Simulation summary

the gas-phase dissociative ionization e⁻ + tBu-amd → (CH3)2CNC(CH3)NC(CH3)3 + CH3⁺ + 2 e⁻, parent molecule: the neutral radical of the N,N'-di-tert-butylacetamidinato ligand by B2GP-PLYP-D3(BJ)//ωB97X-D3(BJ) (remark: not checked against measurements) => thermochemical threshold energy at 0 K 10.28 eV
the gas-phase dissociative ionization e⁻ + Zr(OMe)3(SMe) → Zr(OMe)3⁺ + SMe + 2 e⁻ by r2SCAN-D4//ωB97X-D3(BJ) (remark: not checked against measurements) => thermochemical threshold energy at 0 K 9.41 eV